amorphous Hf67Zr25Al8 oxide by r2SCAN+rVV10 (remark: a learned potential made the glass; this method failed its lab check; its conductivities tend to be low) -> Allen-Feldman thermal conductivity (100 K) 0.420 W/(m K), Allen-Feldman thermal conductivity (150 K) 0.592 W/(m K), Allen-Feldman thermal conductivity (200 K) 0.723 W/(m K), Allen-Feldman thermal conductivity (250 K) 0.820 W/(m K), Allen-Feldman thermal conductivity (400 K) 0.976 W/(m K), Allen-Feldman thermal conductivity (500 K) 1.02 W/(m K)
amorphous Si18Se39S28Te15 by r2SCAN with HSE06's shift (remark: a learned potential made the glass; this method failed a lab check: Tauc gap, between like materials) -> computed Tauc gap 1.251 eV
amorphous 31.1Ta2O5·24.6Nb2O5·36.1ZrO2·8.2Y2O3 by r2SCAN+rVV10 (remark: a learned potential made the glass) -> mean Born charge (Nb) 5.67 e, mean Born charge (O) -2.45 e, mean Born charge (Ta) 6.11 e, mean Born charge (Y) 4.23 e, mean Born charge (Zr) 5.43 e
amorphous Sb26S37Se37 by r2SCAN+rVV10 (remark: a learned potential made the glass) -> harmonic heat capacity (100 K) 0.230 J/(g K), harmonic heat capacity (150 K) 0.275 J/(g K), harmonic heat capacity (200 K) 0.299 J/(g K), harmonic heat capacity (250 K) 0.313 J/(g K), harmonic heat capacity (300 K) 0.321 J/(g K), harmonic heat capacity (400 K) 0.330 J/(g K)
amorphous Al57Si36Mg7 oxide by r2SCAN+rVV10 (remark: a learned potential made the glass) -> electronic dielectric constant 2.56, static dielectric constant 6.93
amorphous Zr76Ni24 by r2SCAN (remark: a learned potential made the glass) -> harmonic heat capacity (100 K) 0.217 J/(g K), harmonic heat capacity (150 K) 0.257 J/(g K), harmonic heat capacity (200 K) 0.274 J/(g K), harmonic heat capacity (250 K) 0.282 J/(g K), harmonic heat capacity (300 K) 0.287 J/(g K), harmonic heat capacity (400 K) 0.292 J/(g K)
amorphous 38.1Ta2O5·41.3HfO2·11.9La2O3·8.7Nb2O5 by r2SCAN+rVV10 (remark: a learned potential made the glass) -> harmonic heat capacity (100 K) 0.134 J/(g K), harmonic heat capacity (150 K) 0.195 J/(g K), harmonic heat capacity (200 K) 0.241 J/(g K), harmonic heat capacity (250 K) 0.277 J/(g K), harmonic heat capacity (300 K) 0.303 J/(g K), harmonic heat capacity (400 K) 0.337 J/(g K)
amorphous In72Mg28 oxide by r2SCAN+rVV10 (remark: a learned potential made the glass) -> density 6.06 g/cm³
amorphous 55.6B2O3·25Al2O3·14.8GeO2·4.6P2O5 by r2SCAN with HSE06's shift (remark: a learned potential made the glass) -> computed Tauc gap 6.157 eV, refractive index at 633 nm 1.536
amorphous Sn33.33O66.67, V_{O} center by HSE06 (remark: this method missed its lab check; a learned potential made the glass) -> standard deviation over sites of the vertical level above valence band (charge 0 to +1) 0.36 eV
amorphous 86.4SiO2·13.6P2O5 by r2SCAN+rVV10 (remark: a learned potential made the glass) -> harmonic heat capacity (100 K) 0.264 J/(g K), harmonic heat capacity (150 K) 0.412 J/(g K), harmonic heat capacity (200 K) 0.536 J/(g K), harmonic heat capacity (250 K) 0.641 J/(g K), harmonic heat capacity (300 K) 0.730 J/(g K), harmonic heat capacity (400 K) 0.867 J/(g K)
amorphous Ga5As30Sb15Se50 by r2SCAN+rVV10 (remark: a learned potential made the glass; this method failed its lab check; its conductivities tend to be low) -> Allen-Feldman thermal conductivity at 300 K 0.152 W/(m K), thermal diffusivity at 300 K 0.111 mm²/s